compound & space group & case & theory & remark & result \\
\hline
Si & Fd$\bar{3}$m, no. 227 & ordered alloy with B on 1 of 8 Si sites, cell formula Si$_{7}$B, SG P$\bar{4}$3m, charge 0, tensile axis [111], other σ$_{ij}$ = 0 & HSE06 on r2SCAN geometries & not checked against measurements; earlier instabilities weren't tested & ideal strength in tension, estimated at the strain where the r2SCAN stress peaks 25.3 GPa \\
alpha-quartz SiO$_{2}$ & P3$_{2}$21, no. 154 & chromium on the silicon site, charge +1, spin 1/2, about C2 symmetry, nucleus: Cr with 4 O at 1.67 to 1.68 Å, part of the defect and with the most spin & PBEsol on HSE06 geometries & transition-metal guests' couplings missed their lab check; the orbital term is left out, and may be large & A$_{iso}$(⁵³Cr) 22.5 MHz; axial part (A∥ − A$_{iso}$)/2 of the ⁵³Cr hyperfine tensor -23.7 MHz \\
gaseous CHClI & - & name: chloroiodomethyl radical & ωB97X-D3(BJ) & - & vibrational zero-point energy 0.401 eV \\
V_In with added H near the a-HfO$_{2}$/a-In$_{3}$GaZn$_{2}$O$_{8}$ interface & - & 3.2 Å into the a-In$_{3}$GaZn$_{2}$O$_{8}$ from interface 1 & r²SCAN & one site in one model; includes a wider rearrangement of the stack; a broken-symmetry spin state; not checked against measurements & energy required to remove the H atom to a free neutral atom at fixed defect charge +2 4.70 eV \\
CH$_{2}$C(C)CH on Al-terminated RuAl(100) & - & - & rev-vdW-DF2 & - & shortest C–Al bond length between adsorbate and surface 1.89 Å; shortest C–Ru bond length between adsorbate and surface 2.06 Å; longest carbon-carbon bond length in the adsorbate 1.46 Å; maximum C-H bond length within the adsorbate 1.10 Å \\
LaRu2P2 & I4/mmm & r2SCAN structure & LAK & - & areal ballistic conductance for transport normal to the (001) plane 0.651 ×10¹⁵ S/m²; areal ballistic conductance for transport normal to the (100) plane 0.438 ×10¹⁵ S/m²; areal ballistic conductance for transport normal to the (110) plane 0.433 ×10¹⁵ S/m²; areal ballistic conductance for transport normal to the (101) plane 0.501 ×10¹⁵ S/m²; areal ballistic conductance for transport normal to the (111) plane 0.470 ×10¹⁵ S/m² \\
amorphous In-Ga-Zn oxide (In:Ga:Zn = 1:3:6) & - & O atom (neighbours Ga at 1.94 Å (which has 3 O), Zn at 2.00 Å (4 O), Zn at 2.01 Å (4 O), In at 2.25 Å (6 O); 2.6 Å from the defect) at an O vacancy (charge +1; the missing O was bonded to 1 Ga and 3 Zn; nearest metals Ga at 1.7 Å, Zn at 2.1 Å, Zn at 2.4 Å, Zn at 2.7 Å and Zn at 3.3 Å) & HSE06 on r2SCAN geometries & not checked against measurements; a learned potential made the glass; this form is never the stable one in HSE06 & ¹⁷O isotropic hfcc -126 MHz; ¹⁷O hyperfine tensor eigenvalue closest to zero -112 MHz; intermediate-magnitude ¹⁷O A-tensor principal component -112 MHz; largest-magnitude ¹⁷O A-tensor principal component -154 MHz \\
corundum (Al$_{2}$O$_{3}$) & - & carbon on the oxygen site next to carbon on the aluminum site, charge -3, C1 symmetry, local vibrational mode: the only one, mainly a stretch of C-C & PBEsol at r2SCAN's lattice & its lab check passed, but had no case like this & harmonic frequency 1856 cm^-1 \\
amorphous ternary oxide containing indium and gallium in a mole ratio of 3 to 1 & - & Ga atom (bonded to 4 O at 1.80 to 1.92 Å) (the lower in coupling of 2 such), pristine structure from quench run 3 & r²SCAN & such values missed their lab check; a learned potential made the glass & ⁷¹Ga NMR quadrupolar coupling parameter C_Q -24.7 MHz; EFG asymmetry parameter η 0.10 \\
tetragonal Al$_{3}$Zr & I4/mmm, no. 139 & zirconium-on-aluminum antisite defect, ZrAl3 prototype, Wyckoff site with 4 equivalent positions per conventional cell, site symmetry -4m2 & RPBE + dilute-defect thermodynamics with r2SCAN vibrations & not checked against measurements & lg c$_{d}$ at thermal equilibrium, 400 °C, stoichiometric material, c$_{d}$ per lattice site -12.7; log10 of the equilibrium defect concentration per lattice site at 400 °C with 0.2 at.% excess Al -22.3; log10 of the equilibrium defect concentration per lattice site at 400 °C with 0.2 at.% excess Zr -4.9 \\
gas-phase electron–SbH$_{2}$(SH) collision process yielding the SbH(SH)⁺ fragment ion, a neutral H atom and 2 free electrons & - & - & ωB97M-V//ωB97X-D3(BJ) & not checked against measurements & thermochemical threshold E$_{th}$(0 K) 10.45 eV \\
Sc-doped SrTiO$_{3}$ perovskite with 1 Sc on Ti sites and 1 interstitial hydrogen per 4 f.u. & - & lowest in energy of the arrangements tried, cell shape and volume relaxed, space group P1 & PBEsol & not checked against measurements & lowest Γ-point optical phonon frequency (21-atom cell, no LO-TO splitting) 57 cm^-1; highest zone-centre optical phonon frequency in the 21-atom cell without LO-TO splitting 2775 cm^-1 \\
gas-phase negative ion formation via e⁻ + CH$_{2}$FO → HCOF⁻ + H & - & parent molecule: fluoromethoxy radical & r2SCAN-D4//ωB97X-D3(BJ) & not checked against measurements & thermochemical threshold E$_{th}$(0 K) 1.02 eV \\
amorphous ternary oxide containing gallium and zinc in a mole ratio of 1 to 2 & - & O atom (neighbours Ga at 1.86 Å (which has 4 O), Zn at 1.99 Å (4 O), Zn at 2.08 Å (4 O), Zn at 2.15 Å (3 O); 3.47 Å from the defect) at an O vacancy (charge +1; the missing O was bonded to 4 Zn; nearest metals Zn at 1.8 Å, Zn at 2.4 Å, Zn at 2.5 Å, Zn at 2.5 Å and Ga at 3.2 Å) & r²SCAN & a learned potential made the glass; this form is never the stable one in HSE06 & l = 0 component of the spin population in the atom's PAW augmentation sphere 0.007 electrons; p-projected spin density integrated over the atomic PAW sphere 0.029 electrons \\
amorphous InGaZnO$_{4}$ & - & O atom (bonded to 1 In, 1 Ga and 2 Zn; 3.97 Å from the defect) at an O vacancy (charge +2; the missing O was bonded to 2 Ga and 1 Zn; nearest metals Ga at 2.1 Å, Zn at 2.2 Å, Ga at 2.6 Å, Zn at 3.0 Å and In at 3.2 Å) & r²SCAN & such values missed their lab check; a learned potential made the glass & ¹⁷O quadrupolar coupling constant C_Q -2.96 MHz; EFG asymmetry parameter η 0.33 \\
hydrogenated amorphous silicon carbonitride (a-SiCN:H, 21 at.% H, Si$_{46}$N$_{32}$C$_{26}$H$_{28}$ cell) & - & reaction Si-C + NH3 → Si-NH2 + H-C of one molecule with one Si-C bond, cleavage of one 1.96 Å bond chosen for a low-lying transition state, between an attacked Si bonded to 1 H and 3 C and a leaving C bonded to 4 Si at 87°, 99° and 117° to the cleaved bond & rev-vdW-DF2 on r2SCAN+rVV10 geometries & barely checked against measurements; the glass is a bond-switching model; other bonds change too; this glass's gap and easiest reactions may be those of defects; probably about 0.2 eV too low, to judge by coupled cluster on molecules; the highest of 2 saddles & transition-state energy relative to the gas-phase molecule and pristine glass 0.42 eV; transition-state energy above the molecule's lowest state beside the bond 0.68 eV \\
gaseous SiH & - & name: silylidyne radical & ωB97M-V//ωB97X-D3(BJ) & - & energy change on structural relaxation of the cation after vertical ionization 0.00 eV; anion relaxation energy (E$_{relaxed}$ − E$_{neutral}$ geometry) 0.00 eV \\
loss of one H atom from adsorbed CH$_{3}$CHCH$_{2}$ to the W(110) surface, leaving CH$_{3}$CHCH* and H* & - & - & RPBE//rev-vdW-DF2 & not checked against measurements & reaction energy relative to isolated adsorbed species, without coadsorbate interactions -0.65 eV \\
free-standing (110) slab of polar orthorhombic (Pca21) Hf$_{0.5}$Zr$_{0.5}$O$_{2}$ with 8 cation layers & - & clean slab, biaxial strain of +1.5%, polar axis along c, alternating Hf/Zr layers & r2SCAN+rVV10 & not checked against measurements & in-plane stress σ along the 5.14 Å cell vector (bulk reference at the same strain, + tensile, − compressive) 6.43 GPa; bulk stress σ$_{yy}$ at the same strain (y in-plane and perpendicular to the 5.14 Å cell edge, tension positive) 6.24 GPa; σ$_{12}$ magnitude for bulk material strained to match the film (axis 1 along the 5.14 Å cell edge, axis 2 in-plane) 0.02 GPa; surface stress along the 5.14 Å cell edge (tensile positive) -2.52 N/m; surface stress σ$_{s}$ perpendicular to the 5.14 Å cell vector (negative if compressive) 0.73 N/m; absolute shear surface stress along the 5.14 Å lattice vector 0.01 N/m \\
MoF$_{6}$ on hydroxylated rutile SnO$_{2}$(110) (4.7 terminal OH, 4.7 bridging OH per nm²) & - & molecular adsorbate, areal density 0.78 nm⁻² & rev-vdW-DF2//r2SCAN+rVV10 & not checked against measurements; depends on the slab's thickness & adsorption energy (negative if bound) -0.20 eV \\
orthorhombic ZrSn$_{2}$ & Fddd, no. 70 & crystal structure from r²SCAN, cell edges a, b, c in order of increasing length & LAK + Boltzmann transport with a constant mean free path & the same calculation in r2SCAN missed its lab check; the mean Hall coefficient's sign depends on the scattering that is assumed & ordinary R$_{H}$ (B ∥ a, B → 0, 295 K) 3.66 ×10⁻¹⁰ m³/C; 295 K ordinary Hall coeff. (low field, B along b, − for electrons, + for holes) 2.67 ×10⁻¹⁰ m³/C; weak-field ordinary Hall constant at 295 K for a c-axis field (positive if hole-like) 1.53 ×10⁻¹⁰ m³/C; 295 K ordinary Hall coeff. (low field, avg. over directions, − for electrons, + for holes) 2.62 ×10⁻¹⁰ m³/C \\
hydroxyl-terminated β-Ga$_{2}$O$_{3}$(010), 5.8 terminal OH and 5.8 bridging OH per nm² & - & reaction O-H* + GaMe3 → O-GaMe2* + CH4 (first ligand exchange), surface supercell of 1.37 nm² & transition-state theory on rev-vdW-DF2//r2SCAN+rVV10 & r2SCAN+rVV10 missed its lab check on barriers & log k (base 10, s⁻¹) referenced to the adsorbed state, T = 300 °C 7.4; log k (base 10, s⁻¹) referenced to the adsorbed state, T = 400 °C 8.2 \\
gaseous Mg(iPr-amd) & - & name: (N,N'-diisopropylacetamidinato)magnesium & B2GP-PLYP-D3(BJ)//ωB97X-D3(BJ) & not checked against measurements & IE_v 5.80 eV; adiabatic ionization energy 5.64 eV; EA_vert 0.25 eV; electron affinity (adiabatic) 0.41 eV; vertical electron detachment energy of the anion 0.52 eV \\
SiH2Cl2 adsorbed on Si-terminated C54-TiSi2(111) precovered with 8.8 Si per nm² & - & 1.36 nm² cell & optB88-vdW//rev-vdW-DF2 & the same calculation in rev-vdW-DF2 missed its lab check on clean surfaces & adsorption energy E$_{ads}$ (negative = bound) -0.45 eV \\
CCHCHCHCCHCHC adsorbed on Rh(111) precovered with 3.0 I per nm² & - & 1.01 nm² cell & r2SCAN+rVV10//rev-vdW-DF2 & the same calculation in rev-vdW-DF2 missed its lab check on clean surfaces; the slab's lower magnetic state isn't used & E$_{f}$ (vs. CH$_{4}$(g), H$_{2}$(g)) 9.02 eV; E$_{ads}$ − E$_{ads}$(clean surface), positive if weaker 0.88 eV \\
cubic Ag & Fm$\bar{3}$m, no. 225 & platinum on a lattice site, 108-atom host supercell & r²SCAN & - & net Bader charge of platinum -0.52 e; d$_{min}$(Pt-Ag) 2.88 Å; displacement of Pt from the ideal lattice site 0.00 Å; number of atoms in the first coordination shell around Pt 12; relaxation volume -3.6 Å³; one-third of the trace of the elastic dipole tensor -2.3 eV \\
bare Mo(110) & - & C atom (bonded to H and 2 C, and to Mo of the surface; one of 2 alike) of intact adsorbed HfCp2Me2, coverage 0.89 per nm² & PBEsol ΔSCF on r2SCAN+rVV10 geometries & its lab check passed, but had no case like this; partly dissociated, with a bond stretched by over 18%; at best metastable, as a reacted form is lower & carbon 1s electron binding energy below the Fermi level after calibration against a single experimental peak 284.16 eV \\
amorphous Si2N2O with 1.7 NH2, 3.4 OH and 3.4 NH per nm² & - & reaction O-H* + SiCl4 → O-SiCl3* + HCl, 1.18 nm² cell, gas at 10 Pa & transition-state theory on rev-vdW-DF2//r2SCAN+rVV10 & this method missed its lab check on sticking probabilities; its edge-sharing tetrahedra may be unusually reactive; one patch of a glass that a learned potential made; the slab has a lower form; with estimated vibrations & log10 of the net rate per site in s⁻¹ at 150 °C, ignoring competing reactions -2.7; log10 of the net rate per site in s⁻¹ at 250 °C, ignoring competing reactions -2.3; log10 of the net rate per site in s⁻¹ at 350 °C, ignoring competing reactions -2.0; log10 of the net rate per site in s⁻¹ at 450 °C, ignoring competing reactions -1.7 \\
a-HfO$_{2}$ (6.7 OH/nm²) & - & (cyclopentadienyl)tris(dimethylamido)hafnium adsorbed on a full inhibitor layer of (dimethylamino)trimethylsilane (bound by SiMe3(NMe2) + H* → SiC3H9* + C2H7N; 2.5 per nm²), supercell area of 1.19 nm² & rev-vdW-DF2//r2SCAN+rVV10 & not checked against measurements; one patch of a glass that a learned potential made & energy of molecular adsorption, with negative values meaning bound -0.72 eV \\
pair of neutral Y and W atoms in vacuum & - & vs. E$_{cm}$, classical scattering on the repulsive part of V(r), lowest state found & scalar-relativistic r2SCAN & not checked against measurements & momentum transfer cross-section σ$_{mt}$ at a collision energy of 100 eV 4.89 Å²; momentum transfer cross-section σ$_{mt}$ at a collision energy of 300 eV 3.23 Å²; momentum transfer cross-section σ$_{mt}$ at a collision energy of 1000 eV 1.86 Å²; momentum transfer cross-section σ$_{mt}$ at a collision energy of 3000 eV 1.03 Å² \\
amorphous HfOF$_{2}$ & - & reaction Hf* + 4 F* → Hf vacancy + HfF4(g) at a top Hf atom (originally bonded to 6 F), cell area 1.39 nm² & r2SCAN+rVV10 & not checked against measurements; one site of one small amorphous model & E$_{des}$ of the etch product 2.95 eV \\
single Bi atom on free-standing graphene with a C monovacancy & - & - & RPBE on r2SCAN+rVV10 geometries & the same calculation in r2SCAN+rVV10 missed its lab check & E$_{ads}$ at the most favorable site, referenced to the isolated atom, positive for binding 3.51 eV; E$_{TS}$ (through-sheet penetration, free atom = 0) 3.72 eV; ΔE$_{min}$ (ref. adatom on pristine sheet) -3.63 eV; energy at the through-sheet saddle point with respect to an adatom on the defect-free sheet 3.60 eV \\